Simulation summary

rev-vdW-DF2//r²SCAN+rVV10 run on CoCl₂(101̄4) with a single CoCl₂ unit added, reaction Co(HCOO)2* → Co(HCOO)2(g) at the added Co atom (originally bonded to 4 Cl), 1.49 nm² surface cell (remark: not checked against measurements; its electronic state is in doubt) finished: E_des(etch product) = 1.89 eV
harmonic transition-state theory on rev-vdW-DF2 run on reaction (Cp)* → cyclo[CCHCHCHCH]* + H* on Si-terminated NiSi2(111) precovered with 5.2 CH3 per nm², surface cell area 1.15 nm² (remark: this method missed its lab check on clean surfaces' barriers) finished: lg(k_fwd/s⁻¹) at 200 °C = 0.6, lg(k_fwd/s⁻¹) at 300 °C = 2.6, lg(k_fwd/s⁻¹) at 400 °C = 4.0, log10 of the reverse rate constant in s⁻¹ at 300 °C, per site at unit coverages = 2.6
DD-r²SCAN run on 4H-SiC (P63mc), S on C's site next to vanadium (V, which isn't a vacancy) on Si's site, in its lowest form at each charge (remark: not checked against measurements) finished: (2+/+) double donor level above the valence band = 1.08 eV, linear pressure coefficient of ε(+2/+1) − E_VBM = 11 meV/GPa, pressure coefficient of EC − ε(+2/+1) = -7 meV/GPa
PBEsol on HSE06 geometries run on bixbyite indium(III) oxide, Au incorporated on the In sublattice (Au_In), charge +1, spin 1/2, on the In site with 6 O at a mean 2.18 Å, about Ci symmetry, nucleus: O with 1 Au at 2.03 Å and 3 In at 2.22 to 2.27 Å, 2.03 Å from the atom with the most spin, mean of 4 alike (remark: this charge is never the stable one) finished: isotropic hyperfine interaction with the oxygen-17 nucleus = -6.66 MHz, anisotropic ¹⁷O hyperfine coupling constant b (A∥ = a + 2b) = -4.37 MHz, ¹⁷O quadrupole coupling constant = -6.95 MHz, spin-up minus spin-down electron count in the atom's Voronoi cell = 0.024 electrons